Computed values

crystal; symmetry; functional; magnetization [T]; energy advantage of parallel spin alignment over the best alternative arrangement [meV per magnetic atom]
NiWO4; P2/c; r²SCAN; 0.00; -9
RuUKO6; F-43m, No. 216; r²SCAN; 0.00; -92.1